Relaxed structures from a DFT study of the etch step (*CH2)SiF3 + H2O(g) → *CH3 + SiF3(OH)(g) (H2O breaking the last Si-C back bond) on α-cristobalite SiO2(101) with 4.9 single silanols per nm²

They can include metastable forms, forms that only their symmetry keeps from distorting, and reference structures, such as a clean host or a free molecule. Many lattices were held, and may come from another functional. Learned potentials proposed many of the starting structures, and made any amorphous part.

A slab (1 C, 3 F, 19 H, 64 O and 33 Si atoms), relaxed in r2SCAN+rVV10 with the first 40 atoms held:
120
Lattice="12.8567 0 0 -2.0524 12.6918 0 0 0 27.5" pbc="T T F"
H 7.08 2.814 6
H 3.353 5.987 6
H -0.375 9.16 6
H 8.755 12.333 6
H 1.73 0.184 6.474
H 10.859 3.357 6.474
H 7.132 6.53 6.474
H 3.405 9.703 6.474
O 5.86 1.102 7.332
O 2.133 4.275 7.332
O 11.262 7.448 7.332
O 7.535 10.621 7.332
Si 6.589 2.542 7.355
Si 2.862 5.715 7.355
Si -0.866 8.888 7.355
Si 8.264 12.061 7.355
Si 2.254 0.295 7.843
O 9.267 0.518 7.773
Si 11.383 3.467 7.843
O 5.539 3.691 7.773
Si 7.656 6.64 7.843
O 1.812 6.864 7.773
Si 3.929 9.813 7.843
O 10.941 10.037 7.773
O 0 2.816 7.898
O 9.129 5.989 7.898
O 5.402 9.162 7.898
O 1.675 12.335 7.898
Si 5.232 0.017 8.345
O 2.383 1.84 8.29
Si 1.505 3.19 8.345
O 11.512 5.013 8.29
Si 10.634 6.363 8.345
O 7.785 8.186 8.29
Si 6.907 9.536 8.345
O 4.058 11.358 8.29
O 7.806 2.577 8.414
O 4.078 5.75 8.414
O 0.351 8.923 8.414
O 9.481 12.096 8.414
Si 9.11 1.722 8.846
Si 10.775 11.238 8.849
O 10.409 2.679 8.863
Si 5.379 4.891 8.852
O 6.679 5.85 8.865
Si 1.649 8.064 8.852
O 2.953 9.02 8.868
O -0.771 12.186 8.868
O 5.255 0.616 9.847
O 1.543 3.833 9.823
O 10.678 7.019 9.815
O 6.899 10.168 9.835
O 8.946 1.143 10.34
O 5.2 4.297 10.346
O 1.442 7.478 10.344
O 10.522 10.672 10.34
O 0.18 2.091 11.228
O 9.224 5.332 11.19
Si 4.631 0.387 11.316
Si 0.901 3.541 11.269
Si 10.012 6.745 11.253
O 5.49 8.518 11.307
Si 6.28 9.932 11.307
O 1.776 11.671 11.343
O 3.616 1.6 11.65
O -0.158 4.708 11.624
O 8.989 7.94 11.604
O 5.28 11.136 11.704
Si 9.471 1.375 11.855
Si 5.717 4.506 11.869
Si 1.939 7.639 11.876
O -0.316 10.153 11.941
Si 11.072 10.814 11.854
O 10.933 0.731 12.084
O 7.19 3.89 12.091
O 3.418 7.023 12.062
O 9.607 2.941 12.221
O 5.829 6.074 12.231
Si 8.731 4.292 12.34
O 2.052 9.196 12.301
O -1.613 12.365 12.293
O 5.796 0.412 12.439
Si 12.481 1.07 12.365
O 2.066 3.584 12.391
O 11.175 6.739 12.376
Si 4.949 7.42 12.373
O 7.474 9.944 12.398
Si 1.188 10.556 12.362
O 8.417 0.631 12.815
Si 3.398 2.751 12.773
O 4.68 3.731 12.843
Si -0.38 5.854 12.751
O 0.909 6.829 12.826
Si 8.772 9.053 12.762
O 10.06 10.032 12.844
Si 5.109 12.301 12.83
O -0.178 1.768 13.826
O 8.94 4.995 13.795
O 5.047 8.011 13.886
O 1.308 11.056 13.905
H 0.711 1.728 14.204
O 3.046 2.079 14.213
H 9.831 4.928 14.169
O -0.754 5.16 14.175
O 8.423 8.334 14.177
H 1.071 11.953 14.158
H 8.751 7.437 14.317
H 5.93 8.123 14.263
H -0.367 4.298 14.366
C 4.984 11.664 14.55
H 4.316 10.794 14.636
H 3.757 1.744 14.773
H 5.984 11.339 14.866
H 3.498 8.727 15.045
H 2.303 9.693 15.097
F 4.855 0.431 15.577
F 7.067 1.619 15.562
O 3.024 9.334 15.629
Si 6.427 0.188 15.751
F 4.588 12.467 17.251

A slab (1 C, 3 F, 19 H, 64 O and 33 Si atoms), relaxed in r2SCAN+rVV10 with the first 40 atoms held:
120
Lattice="12.8567 0 0 -2.0524 12.6918 0 0 0 27.5" pbc="T T F"
H 7.08 2.814 6
H 3.353 5.987 6
H -0.375 9.16 6
H 8.755 12.333 6
H 1.73 0.184 6.474
H 10.859 3.357 6.474
H 7.132 6.53 6.474
H 3.405 9.703 6.474
O 5.86 1.102 7.332
O 2.133 4.275 7.332
O 11.262 7.448 7.332
O 7.535 10.621 7.332
Si 6.589 2.542 7.355
Si 2.862 5.715 7.355
Si -0.866 8.888 7.355
Si 8.264 12.061 7.355
Si 2.254 0.295 7.843
O 9.267 0.518 7.773
Si 11.383 3.467 7.843
O 5.539 3.691 7.773
Si 7.656 6.64 7.843
O 1.812 6.864 7.773
Si 3.929 9.813 7.843
O 10.941 10.037 7.773
O 0 2.816 7.898
O 9.129 5.989 7.898
O 5.402 9.162 7.898
O 1.675 12.335 7.898
Si 5.232 0.017 8.345
O 2.383 1.84 8.29
Si 1.505 3.19 8.345
O 11.512 5.013 8.29
Si 10.634 6.363 8.345
O 7.785 8.186 8.29
Si 6.907 9.536 8.345
O 4.058 11.358 8.29
O 7.806 2.577 8.414
O 4.078 5.75 8.414
O 0.351 8.923 8.414
O 9.481 12.096 8.414
Si 9.108 1.721 8.848
O 10.409 2.677 8.865
Si 5.379 4.891 8.851
O 6.68 5.849 8.865
Si 1.65 8.065 8.856
O 2.953 9.021 8.866
Si 10.776 11.238 8.85
O -0.772 12.188 8.868
O 5.256 0.63 9.839
O 1.536 3.822 9.829
O 10.668 7.015 9.818
O 6.911 10.173 9.829
O 8.932 1.144 10.345
O 5.197 4.295 10.343
O 10.531 10.674 10.343
O 1.456 7.496 10.356
O 0.129 2.111 11.237
O 9.218 5.331 11.205
Si 4.604 0.391 11.293
Si 0.881 3.547 11.273
Si 10 6.748 11.257
O 5.477 8.518 11.276
Si 6.265 9.931 11.287
O 1.751 11.674 11.293
O 3.592 1.608 11.623
O -0.155 4.735 11.621
O 8.974 7.943 11.605
O 5.26 11.143 11.653
Si 9.438 1.366 11.867
Si 5.7 4.514 11.868
Si 1.94 7.674 11.895
Si 11.061 10.827 11.863
O -0.328 10.177 11.988
O 10.899 0.723 12.102
O 7.172 3.897 12.105
O 3.415 7.058 12.105
O 9.575 2.931 12.238
O 5.812 6.081 12.224
O 2.047 9.233 12.312
O -1.638 12.383 12.295
O 5.765 0.413 12.423
Si 12.446 1.08 12.374
O 2.038 3.564 12.405
Si 8.715 4.293 12.351
O 11.163 6.753 12.38
Si 4.956 7.443 12.382
O 7.446 9.949 12.393
Si 1.186 10.594 12.37
Si -0.383 5.879 12.75
O 8.378 0.615 12.825
Si 3.384 2.743 12.763
O 4.659 3.734 12.834
O 0.898 6.862 12.831
Si 8.75 9.064 12.755
O 10.034 10.046 12.84
Si 5.068 12.287 12.793
O -0.216 1.774 13.837
O 8.927 4.99 13.81
O 5.133 8.057 13.872
O 1.348 11.181 13.876
H 0.979 12.047 14.076
H 0.664 1.712 14.23
O 3.073 2.042 14.199
H 9.825 4.934 14.17
O -0.754 5.179 14.174
H 6.037 8.117 14.208
O 8.393 8.35 14.173
H 8.745 7.465 14.328
H -0.36 4.32 14.364
H 4.102 10.767 14.423
C 4.881 11.539 14.47
H 5.821 11.033 14.726
H 3.813 1.777 14.758
F 5.099 0.67 15.626
Si 4.472 12.68 15.819
F 7.556 1.168 15.962
F 4.406 11.96 17.226
H 3.047 11.668 18.786
O 2.198 11.668 19.237
H 2.37 11.239 20.079

A slab (1 C, 18 H, 63 O and 32 Si atoms), relaxed in r2SCAN+rVV10 with the first 40 atoms held:
114
Lattice="12.8567 0 0 -2.0524 12.6918 0 0 0 27.5" pbc="T T F"
H 7.08 2.814 6
H 3.353 5.987 6
H -0.375 9.16 6
H 8.755 12.333 6
H 1.73 0.184 6.474
H 10.859 3.357 6.474
H 7.132 6.53 6.474
H 3.405 9.703 6.474
O 5.86 1.102 7.332
O 2.133 4.275 7.332
O 11.262 7.448 7.332
O 7.535 10.621 7.332
Si 6.589 2.542 7.355
Si 2.862 5.715 7.355
Si -0.866 8.888 7.355
Si 8.264 12.061 7.355
Si 2.254 0.295 7.843
O 9.267 0.518 7.773
Si 11.383 3.467 7.843
O 5.539 3.691 7.773
Si 7.656 6.64 7.843
O 1.812 6.864 7.773
Si 3.929 9.813 7.843
O 10.941 10.037 7.773
O 0 2.816 7.898
O 9.129 5.989 7.898
O 5.402 9.162 7.898
O 1.675 12.335 7.898
Si 5.232 0.017 8.345
O 2.383 1.84 8.29
Si 1.505 3.19 8.345
O 11.512 5.013 8.29
Si 10.634 6.363 8.345
O 7.785 8.186 8.29
Si 6.907 9.536 8.345
O 4.058 11.358 8.29
O 7.806 2.577 8.414
O 4.078 5.75 8.414
O 0.351 8.923 8.414
O 9.481 12.096 8.414
Si 10.776 11.238 8.849
Si 9.108 1.721 8.85
O 10.409 2.678 8.863
Si 5.378 4.891 8.853
O 6.68 5.848 8.865
Si 1.65 8.066 8.855
O 2.954 9.02 8.868
O -0.772 12.187 8.868
O 5.264 0.626 9.839
O 1.54 3.835 9.822
O 10.673 7.015 9.818
O 6.902 10.167 9.833
O 8.94 1.152 10.35
O 5.189 4.295 10.344
O 10.531 10.664 10.339
O 1.443 7.509 10.36
O 0.13 2.127 11.226
O 9.183 5.354 11.194
Si 9.986 6.758 11.248
Si 4.62 0.395 11.296
Si 0.879 3.563 11.263
O 5.455 8.539 11.3
Si 6.254 9.95 11.296
O 1.763 11.677 11.302
O 3.593 1.609 11.6
O -0.166 4.748 11.6
O 8.974 7.967 11.584
O 5.271 11.175 11.66
Si 9.426 1.392 11.877
Si 5.671 4.519 11.875
Si 1.917 7.679 11.9
Si 11.044 10.84 11.861
O -0.344 10.186 12.008
O 10.893 0.766 12.133
O 7.147 3.913 12.123
O 3.391 7.068 12.113
O 9.559 2.964 12.233
O 5.781 6.089 12.223
Si 8.689 4.318 12.346
O 2.012 9.235 12.344
O -1.659 12.396 12.27
O 5.762 0.422 12.436
Si 12.447 1.104 12.37
O 2.038 3.598 12.392
O 11.139 6.747 12.384
Si 4.932 7.454 12.392
O 7.44 9.952 12.4
Si 1.171 10.613 12.362
Si 3.362 2.733 12.744
Si -0.402 5.875 12.742
O 8.365 0.655 12.835
O 4.628 3.735 12.836
O 0.87 6.87 12.837
Si 8.745 9.068 12.75
O 10.024 10.06 12.846
Si 5.069 12.298 12.832
O -0.165 1.797 13.829
O 8.913 5.027 13.801
O 1.294 11.361 13.813
O 5.09 8.044 13.893
H 0.752 1.783 14.142
H 9.818 4.98 14.144
O 3.016 2.001 14.161
O -0.76 5.151 14.158
H 8.684 7.399 14.241
H 5.99 8.17 14.222
O 8.42 8.324 14.161
H 3.392 1.121 14.287
H -0.413 4.261 14.297
H 4.127 10.784 14.508
C 4.912 11.544 14.495
H 1.082 10.843 14.594
H 5.851 11.063 14.784
H 4.676 12.304 15.245

A slab (1 C, 18 H, 63 O and 32 Si atoms), relaxed in r2SCAN+rVV10 with the first 40 atoms held:
114
Lattice="12.8567 0 0 -2.0524 12.6918 0 0 0 27.5" pbc="T T F"
H 7.08 2.814 6
H 3.353 5.987 6
H -0.375 9.16 6
H 8.755 12.333 6
H 1.73 0.184 6.474
H 10.859 3.357 6.474
H 7.132 6.53 6.474
H 3.405 9.703 6.474
O 5.86 1.102 7.332
O 2.133 4.275 7.332
O 11.262 7.448 7.332
O 7.535 10.621 7.332
Si 6.589 2.542 7.355
Si 2.862 5.715 7.355
Si -0.866 8.888 7.355
Si 8.264 12.061 7.355
Si 2.254 0.294 7.843
O 9.266 0.518 7.774
Si 11.383 3.467 7.843
O 5.539 3.691 7.774
Si 7.656 6.64 7.843
O 1.812 6.864 7.774
Si 3.929 9.813 7.843
O 10.942 10.037 7.774
O 0 2.816 7.898
O 9.129 5.989 7.898
O 5.402 9.162 7.898
O 1.675 12.335 7.898
Si 5.232 0.017 8.345
O 2.383 1.84 8.29
Si 1.505 3.19 8.345
O 11.512 5.013 8.29
Si 10.634 6.363 8.345
O 7.785 8.186 8.29
Si 6.907 9.536 8.345
O 4.058 11.358 8.29
O 7.806 2.577 8.414
O 4.078 5.75 8.414
O 0.351 8.923 8.414
O 9.48 12.096 8.414
Si 10.775 11.238 8.849
Si 9.108 1.721 8.851
O 10.41 2.677 8.864
Si 5.378 4.891 8.852
O 6.679 5.849 8.865
Si 1.65 8.066 8.856
O 2.954 9.02 8.868
O -0.772 12.187 8.869
O 5.262 0.626 9.839
O 1.541 3.834 9.822
O 10.674 7.016 9.817
O 6.903 10.168 9.832
O 5.19 4.293 10.342
O 10.528 10.664 10.338
O 8.939 1.153 10.351
O 1.448 7.508 10.361
O 0.133 2.125 11.226
O 9.186 5.352 11.194
Si 9.987 6.758 11.248
Si 4.62 0.397 11.298
Si 0.88 3.563 11.263
O 5.453 8.542 11.297
Si 6.254 9.951 11.295
O 1.764 11.678 11.306
O 3.595 1.611 11.604
O -0.165 4.748 11.599
O 8.973 7.964 11.584
O 5.271 11.177 11.661
Si 9.426 1.391 11.878
Si 5.674 4.52 11.872
Si 1.92 7.681 11.903
Si 11.042 10.838 11.861
O -0.346 10.184 12.005
O 10.893 0.766 12.132
O 7.149 3.913 12.122
O 3.394 7.073 12.124
O 9.561 2.963 12.235
O 5.785 6.09 12.214
Si 8.691 4.317 12.346
O 2.011 9.237 12.344
O -1.661 12.394 12.27
O 5.764 0.426 12.436
Si 12.448 1.103 12.37
O 2.038 3.599 12.393
O 11.141 6.749 12.383
Si 4.938 7.455 12.392
O 7.44 9.951 12.399
Si 1.168 10.614 12.363
Si 3.363 2.738 12.746
Si -0.401 5.875 12.74
Si 8.743 9.066 12.75
O 8.367 0.654 12.838
O 4.629 3.74 12.835
O 0.871 6.869 12.836
O 10.023 10.057 12.847
Si 5.07 12.299 12.833
O -0.166 1.796 13.829
O 8.914 5.029 13.801
O 1.281 11.362 13.815
O 5.116 8.041 13.893
H 0.752 1.786 14.141
H 9.819 4.983 14.143
O 3.017 2.01 14.166
O -0.761 5.151 14.157
H 8.681 7.396 14.238
H 6.021 8.159 14.211
O 8.415 8.321 14.159
H 3.4 1.135 14.301
H -0.417 4.26 14.294
H 4.07 10.846 14.528
C 4.906 11.548 14.497
H 1.022 10.858 14.591
H 5.815 11.001 14.761
H 4.746 12.321 15.252

A slab (1 C, 18 H, 63 O and 32 Si atoms), relaxed in r2SCAN+rVV10 with the first 40 atoms held:
114
Lattice="12.8567 0 0 -2.0524 12.6918 0 0 0 27.5" pbc="T T F"
H 7.08 2.814 6
H 3.353 5.987 6
H -0.375 9.16 6
H 8.755 12.333 6
H 1.73 0.184 6.474
H 10.859 3.357 6.474
H 7.132 6.53 6.474
H 3.405 9.703 6.474
O 5.86 1.102 7.332
O 2.133 4.275 7.332
O 11.262 7.448 7.332
O 7.535 10.621 7.332
Si 6.589 2.542 7.355
Si 2.862 5.715 7.355
Si -0.866 8.888 7.355
Si 8.264 12.061 7.355
Si 2.254 0.295 7.843
O 9.267 0.518 7.773
Si 11.383 3.467 7.843
O 5.539 3.691 7.773
Si 7.656 6.64 7.843
O 1.812 6.864 7.773
Si 3.929 9.813 7.843
O 10.941 10.037 7.773
O 0 2.816 7.898
O 9.129 5.989 7.898
O 5.402 9.162 7.898
O 1.675 12.335 7.898
Si 5.232 0.017 8.345
O 2.383 1.84 8.29
Si 1.505 3.19 8.345
O 11.512 5.013 8.29
Si 10.634 6.363 8.345
O 7.785 8.186 8.29
Si 6.907 9.536 8.345
O 4.058 11.358 8.29
O 7.806 2.577 8.414
O 4.078 5.75 8.414
O 0.351 8.923 8.414
O 9.481 12.096 8.414
Si 9.103 1.72 8.844
Si 5.38 4.892 8.849
O 10.411 2.67 8.867
O 6.681 5.849 8.865
Si 1.65 8.066 8.86
O 2.955 9.019 8.866
Si 10.776 11.239 8.853
O -0.773 12.19 8.868
O 5.265 0.634 9.835
O 1.552 3.801 9.838
O 10.682 7.011 9.82
O 6.916 10.172 9.83
O 8.871 1.143 10.33
O 5.208 4.292 10.34
O 1.455 7.51 10.367
O 10.531 10.689 10.353
O 9.26 5.299 11.197
Si 4.639 0.375 11.295
O 0.154 2.113 11.293
Si 0.922 3.539 11.295
Si 10.022 6.726 11.258
O 5.489 8.517 11.277
Si 6.276 9.932 11.292
O 1.783 11.66 11.288
O 3.606 1.58 11.628
O -0.118 4.729 11.624
O 8.983 7.906 11.613
O 5.282 11.14 11.671
Si 9.412 1.333 11.839
Si 5.719 4.519 11.86
Si 1.943 7.686 11.906
Si 11.06 10.824 11.876
O 10.876 0.658 11.971
O -0.32 10.198 11.981
O 7.192 3.902 12.1
O 3.42 7.067 12.103
O 9.589 2.894 12.229
O 5.823 6.085 12.214
Si 8.742 4.265 12.339
O 5.793 0.407 12.42
Si 12.389 1.062 12.351
O 2.086 3.563 12.421
O 11.182 6.73 12.388
Si 4.963 7.446 12.38
O 2.031 9.236 12.352
O 7.468 9.927 12.39
Si 1.191 10.615 12.384
O -1.683 12.372 12.356
O 8.393 0.6 12.845
Si 3.432 2.72 12.757
O 4.679 3.744 12.83
Si -0.357 5.866 12.754
O 0.911 6.859 12.847
Si 8.761 9.034 12.755
O 10.05 10.01 12.846
Si 5.076 12.262 12.841
O 12.487 1.827 13.797
O 8.966 4.956 13.803
O 5.131 8.039 13.878
O 1.304 11.241 13.875
H 1.186 12.19 14.002
H 9.881 4.949 14.123
O 3.275 1.908 14.163
O -0.707 5.129 14.17
H 6.034 8.164 14.199
O 8.413 8.319 14.177
H -0.392 4.22 14.253
H 8.711 7.408 14.293
H 4.067 10.801 14.521
C 4.891 11.52 14.504
H 12.214 1.327 14.571
H 5.806 10.997 14.794
H 3.252 2.411 14.98
H 4.687 12.293 15.249
